First-principles data

Formula  Space group  Case  Functional  Remark  Result
hexafluorobutadiene adsorbed on bare GaN(10-10)  -  associative (non-dissociative) adsorption at 1.01 nm⁻²  ωB97M-V//r2SCAN+rVV10  not checked against measurements  adsorption energy, defined as E(adsorbate/surface) − E(surface) − E(free adsorbate) -3.76 eV
hydroxylated (101) face of α-cristobalite SiO2 with 4.9 OH nm⁻² present as single silanols  -  band of the O-H stretch of weakly hydrogen-bonded OH bonded to Si (the higher in wavenumber of 2 such; 3 modes per cell) at the reacting site before the step O-H* + Hf(OiPr)4 → O-Hf(OiPr)3* + iPrOH, supercell cross-section 1.6 nm²  rev-vdW-DF2  not checked against measurements  infrared band strength per cell for out-of-plane polarisation 7.8 km/mol
amorphous gallium zinc oxide with an atomic Ga:Zn ratio of 1:2  -  Zn atom (bonded to 4 O; to 3 O without the defect; 3.29 Å from the defect) at an O vacancy (charge +2; the missing O was bonded to 3 Zn; nearest metals Zn at 2.1 Å, Zn at 2.7 Å, Zn at 2.7 Å, Ga at 3.2 Å and Zn at 3.3 Å)  LAK on r2SCAN geometries  such values missed their lab check; a learned potential made the glass; includes a lasting rearrangement of the glass  ⁶⁷Zn C_Q 30.3 MHz
reaction in which ClO⁻ in water oxidizes the silicon–silicon bond of the Si model cluster SiF3-SiH3  -  3 further explicit waters, etchant at 1 mol/L, a second alternative to the lowest path found, multistep oxidation  r2SCAN-D4/SMD//B3LYP-D4  this method missed its lab check; rough, as a constrained structure stands in for a saddle; only the oxidant's O transfer was searched, and its Cl transfer may be much faster  Δ‡G at 25 °C (greatest increase from the reactants or any preceding local minimum) 61.7 kJ mol⁻¹
P63mc 4H-SiC with 0.781% substitution of Si by N (3.8×10²⁰ cm⁻³)  -  periodically repeated neutral dopants, k site coordinated by 4 C, r2SCAN lattice constants of the pristine host, site symmetry m, no SOC  LAK on r2SCAN geometries  not checked against measurements; another form is close in energy, and other methods may prefer it  theoretical ⟨EIB⟩ − EV of the lowest minority-spin gap impurity band 0.33 eV; theoretical E_min(IB, minority spin) − E_VBM for the lowest in-gap impurity band 0.21 eV; theoretical top of the lowest minority-spin impurity band in the gap above the valence band edge 0.47 eV; electron occupation of the lowest spin-down (minority) impurity band in the gap 100 %; nitrogen share of the lowest minority-spin impurity-derived band in the band gap 21 %; site-projected weight on the neighbors of N (lowest in-gap impurity band, minority spin) 25 %
amorphous InGaZnO_x (In/Ga/Zn molar ratio 2/1/3)  -  O atom (bonded to 1 In, 1 Ga and 2 Zn; 2.81 Å from the defect) at an O vacancy with one H 3.7 Å away (charge +1; as H on metal; the missing O was bonded to 3 In and 2 Zn; the metals nearest to the vacant site are Zn at 2.2 Å, In at 2.2 Å, In at 2.3 Å, In at 2.5 Å and Zn at 2.5 Å)  DFT (r2SCAN)  not checked against measurements; a learned potential made the glass; without the cell's charged background, about 0.2 eV higher per unit of positive charge; with the core hole its sign may differ  initial-state chemical shift of the O 1s binding energy from its mean in the defect-free film 0.51 eV; defect-induced initial-state shift in the O 1s binding energy of the same atom 0.06 eV
the reaction Si2H6* → SiH3SiH2* + H* on Si-terminated CoSi2(111) precovered with 2.7 Me-amd per nm²  -  1.49 nm² cell, Me-amd: N,N'-dimethylacetamidinate  optB88-vdW//rev-vdW-DF2  not checked against measurements; the layer rearranges into a lower form than its reference; the layer rearranges into a higher form than its reference, and a lower one may exist; the layer has a lower arrangement that the search missed  reaction energy for separately adsorbed reactants and products -0.19 eV
the reaction Al(hfac)Cl* → Al(hfac)* + Cl* on Al/Cu-terminated θ-CuAl2(101)  -  hfac: hexafluoroacetylacetonate  RPBE//rev-vdW-DF2  -  activation barrier relative to the adsorbed reactant 0.48 eV
amorphous indium zinc oxide with an atomic In:Zn ratio of 1:2  -  Zn atom (bonded to 4 O; to 5 O without the defect; 2.03 Å from the defect) at an O vacancy (charge +2; the missing O was bonded to 1 In and 3 Zn; nearest metals Zn at 2.0 Å, Zn at 2.1 Å, Zn at 2.5 Å, In at 2.8 Å and In at 2.9 Å)  DFT (r2SCAN)  such values missed their lab check; a learned potential made the glass; includes a lasting rearrangement of the glass  ⁶⁷Zn C_Q -17.7 MHz; quadrupole asymmetry parameter η 0.79
Ge at the Σ11 (332)[1-10] symmetric tilt grain boundary in bcc Mo  -  substituting for Mo 3.8 Å from the boundary plane, one solute atom per 0.93 nm²  DFT (r2SCAN)  this method missed its lab check  dopant or impurity segregation energy, bulk Mo substitutional site as zero (negative if trapped) 0.02 eV
wurtzite GaN with Zn on 16.7% of the cation sites and Ti on 16.7% of the cation sites  -  (0001) film at -2% biaxial strain, one quasi-random Ga32Zn8Ti8N48 cell, uniform polarization reversal through the layered hexagonal structure  DFT-PBEsol  the same calculation in r2SCAN+rVV10 missed its lab check; real films switch at far lower fields  theoretical intrinsic coercivity from the steepest slope of the polarization-reversal path, forward 38.9 MV/cm; ideal coercive field from the steepest point of the switching energy profile, backward 38.4 MV/cm
amorphous indium gallium oxide with an atomic In:Ga ratio of 1:1  -  Ga atom (neighbours O at 1.84, 1.89, 1.92 and 2.01 Å; H at 1.71 Å; nearest metal Ga at 2.90 Å; 1.71 Å from the defect) at interstitial H (charge -1; as H on metal; nearest metals Ga at 1.7 Å, Ga at 2.0 Å, In at 3.1 Å, In at 3.1 Å and In at 3.3 Å)  HSE06 ΔSCF on r2SCAN geometries  not checked against measurements; a learned potential made the glass; usually not the lowest form at this charge; without the cell's charged background, about 0.2 eV higher per unit of positive charge  Ga 2p core-level binding energy shift relative to the Ga average in the defect-free film -0.31 eV
the reaction (CH3)2NNH2* → N(CH3)2* + NH2* on Ru(0001) precovered with 2.9 tmm per nm²  -  1.02 nm² cell, tmm: trimethylenemethane  optB88-vdW//rev-vdW-DF2  the same calculation in rev-vdW-DF2 missed its lab check on clean surfaces' barriers; any barrier to entering the layer is left out  ETS − E(gas-phase reactant) -0.06 eV
gaseous IrO2(OH)  -  name: hydroxodioxoiridium  binary-encounter-Bethe (BEB) theory on G0W0 levels//ωB97X-D3(BJ)  not checked against measurements  σ_ion (total, electron impact, 100 eV) 10.1 Å²; σ_ion (total, electron impact, 200 eV) 8.68 Å²; σ_ion (total, electron impact, 500 eV) 5.44 Å²; σ_ion (total, electron impact, 1000 eV) 3.39 Å²
germanium (Ge)  -  Ta on a lattice site (Ta_Ge), 1E20 defects/cm3 of charge +1, Ta shifted off its lattice site (interstitial-like, adjacent vacancy), phonon scattering by carriers not included  PBEsol (partly with r2SCAN force constants) + T-matrix and Boltzmann transport  the same calculation in r2SCAN missed its lab check on dopants that give free carriers; from a small supercell, whose images affect the defect strongly; the host's gap nearly or wholly closes in this functional; the force constants are rough; sensitive to a small gap between the defect's levels  drop in κ_lat at T = 300 K 61 %; increase in thermal resistivity at 300 K 32 m K/kW
Br-capped Si(100)-(2×1) dimer surface, one Br per dimer atom, after F substitution of 0.8 Br per square nanometre  -  removal of one surface atom as SiF(g), 1.18 nm^2 surface supercell  rev-vdW-DF2//r2SCAN+rVV10  not checked against measurements; an upper bound  E_removal (easiest site found, any ligands from the surface) 5.64 eV
hafnon (hafnium silicate)  -  pair made of an Al substitutional on Si and a P substitutional on Si (Al_Si–P_Si), charge -1, spin 1/2, about C1 symmetry, nucleus: O with 1 P at 1.69 Å and 2 Hf at 2.11 to 2.17 Å, 1.69 Å from the atom with the most spin  hybrid DFT (HSE06)  this charge is never the stable one  local p-channel spin population (PAW-sphere projection) 0.124 electrons
reconstructed β-Si3N4(0001) without any termination  -  one impact of a neutral 75 eV Ar atom, incident along the normal, aimed at a point 0.1 Å from the highest Si atom, on a line that passes 0.10 Å from Si 0.6 Å below the top and 1.66 Å from N at the top, slab at 0 K, at the moment of the greatest force on the projectile  r2SCAN molecular dynamics  one trajectory, not a mean  instantaneous force on the projectile 140.6 eV/Å; d(projectile–nearest Si) 1.23 angstrom; projectile kinetic energy Ek 24.77 eV
Ge dangling bond bonded to two Si atoms and one Ge atom near the interface between SiO2 and fully relaxed Si0.5Ge0.5(001)  -  0.9 Å into the Si0.5Ge0.5 from interface 1, total charge 0, reaction: Ge-H → H in one of that atom's back bonds  HISS  one path at one site in one model; the same calculation in HSE06 missed its lab check  ETS − EIS 1.80 eV
bare monoclinic HfO2(-111)  -  F atom (in F5W; bonded to W, and to Hf of the surface; F-W 1.98 Å, F-surface Hf 2.17 Å) of the adsorbed product of the step WF6 → WF5* + F*, coverage 0.76 per nm²  PBEsol ΔSCF on r2SCAN+rVV10 geometries  its lab check passed, but had no case like this; the product may have lower forms  F 1s BE (vs. E_vac of the adsorbate-free surface, one-point calibration to experiment) 691.03 eV
F_O defect in a-Ga-Zn-O (Ga/Zn = 2/1)  -  O site, first coordination shell in the undefected structure: 2 Ga (1.81, 1.88 Å) + 1 Zn (1.99 Å)  DFT (r2SCAN)  a learned potential made the glass; not checked against measurements; one site in one model; one of its charges may have a lower form; includes a lasting rearrangement of the glass  transition level (+1/−1) below Ec -0.33 eV
Co atom inserted into amorphous GeSe  -  +1 charge state, Fermi level at the middle of the gap, averaged over supercells using the most stable site in each  r2SCAN+rVV10 on r2SCAN geometries  not checked against measurements; a learned potential made the glass; charge or spin leaves the guest in some cells  solution energy relative to bulk Co -0.01 eV; solution energy relative to a free cobalt atom -4.90 eV
the third intermediate in the aqueous cleavage of the Si-O bond of Si(OSiH3)F2-OSiH3 (a cluster model of SiO2) by HF2⁻  -  6 further explicit waters, etchant at 1 mol/L, associative path; at this point: adduct  ωB97M-V/SMD//B3LYP-D4  -  Wiberg bond index (WBI) for the Si-O bond to the departing group 0.39; IAO partial charge of the central Si 1.96 e; leaving-oxygen IAO charge -0.84 e
monoclinic Al7BN8  Cm, No. 8  Fe substitutional on Al (Fe_Al), ordered alloy, Wyckoff position 4b, coordinated by 4 N at an average distance of 1.90 Å  DD-RSH-CAM  a charge may not be stable; this method missed its lab check  maximum stable charge state, q_max 3 e